According to HSE06, a (100) film of Rb2NiSb2 (about 7 Å thick (on the ordered crystal's own axes)) has an E_vac − E_CBM of 1.70 eV.

At the HSE06 level, a 2D form of Hf2S10SnTi2 shows an E_vac − E_CBM of 5.43 eV.

At the HISS level, the (010) surface of Be2Zn3SSe4 (Cm) (3.8 Å film) shows an E_vac − E_CBM of 2.62 eV.

At the r2SCAN+D3(BJ) level, the point defect Ga_{Te}^× in a sheet of Ga2SeTe (supercell of 32 atoms) (remark: doubtful) shows an E_vac − E_CBM of 4.76 eV.